| Compound | Symmetry | System | Theory | Remark | Result | experiment |
|---|---|---|---|---|---|---|
| Zn<sub>2</sub>LaAs<sub>2</sub> (zinc lanthanum arsenide) | P-3m1, No. 164 | - | DFT (PBEsol) | - | intrinsic resistivity at 300 K 43.3 uOhm cm | - |
| ScRuRhGa intermetallic | F-43m, No. 216 | - | hybrid DFT (HSE06) | - | volume 14.8 Å³/atom | - |
| ilmenite MgTiO<sub>3</sub> | - | uniaxial strain ∥ [0001]: -1.5% | DFT (PBEsol) | - | lowest ω<sub>opt</sub>(Γ) (< 0 if imaginary) 227.5 1/cm; lattice thermal conductivity at 300 K, averaged over x, y and z 12.19 W m-1 K-1; κ<sub>L</sub> (⊥ c, 300 K) 12.59 W m-1 K-1; κ<sub>ph</sub> ∥ c at 300 K 11.41 W m-1 K-1; isotopically pure lattice thermal conductivity κ<sub>pure</sub> at 300 K, averaged over x, y and z 12.31 W m-1 K-1 | unstrained MgTiO3 (R-3): thermal conductivity 6.7 W/(m K) (ceramic, 298 K, 1.7% porosity) |
| ZrIr<sub>2</sub>Li intermetallic | P4/mmm, No. 123 | - | hybrid DFT (HSE06) | - | elastic modulus C<sub>33</sub> 221.9 GPa; elastic modulus C<sub>44</sub> 94.00 GPa; ν<sub>VRH</sub> 0.344; longitudinal wave velocity of the polycrystalline aggregate 4.500 km/s; speed of sound (shear waves, polycrystal) 2.197 km/s; θ<sub>D</sub> from elastic constants 298.0 K | - |
| NaLa2TaO6 | P21/c | +3% uniaxial strain along [100] | hybrid DFT (HSE06) | - | calculated smallest direct gap 5.838 eV | - |
| SrSnO3 | Cmcm | +1.6% uniaxial strain along [100] | CHGNet 0.3.0+D3(BJ) (machine-learned potential) | - | energy relative to the unstrained structure 2.096 meV atom⁻¹; axial stress under uniaxial loading (tensile positive) 3.208 GPa | - |
| Cd2Mg2ZnSe5 | R3m | - | DFT (LDA) | - | directionally averaged hole effective mass (harmonic mean) 0.321 m₀ | - |
| RbKNaBi intermetallic | F-43m, No. 216 | - | DFT (PBEsol) | - | lowest ω<sub>opt</sub>(Γ) (< 0 if imaginary) 56.05 1/cm | - |
| ZrCuIn<sub>2</sub> intermetallic | P4/mmm, No. 123 | - | MACE-MPA-0 (machine-learned potential) | without LO-TO splitting | ω<sub>max</sub>(Γ) 190 1/cm | - |
| CaRh<sub>3</sub>SnGe (calcium rhodium tin germanide) | P-6m2, No. 187 | - | DFT (r2SCAN) | - | volume 18.5 Å³/atom | - |
| WTaTiC<sub>3</sub> (tungsten tantalum titanium carbide) | P-6, No. 174 | - | HISS | - | DOS within ~0.2 eV of E<sub>F</sub> 0.733 states/eV per atom; G<sub>H</sub> 140.8 GPa; polycrystalline Young's modulus (Hill) 368.4 GPa; elastic modulus C<sub>11</sub> 528.4 GPa; elastic modulus C<sub>12</sub> 237.8 GPa; elastic modulus C<sub>13</sub> 130.3 GPa | - |
| ZnTe (zinc telluride) | - | uniaxial strain ∥ [111]: +0.5% | bond-order (force field) | - | energy relative to the unstrained structure 0.146 meV atom⁻¹; axial stress under uniaxial loading (tensile positive) 0.343 GPa | - |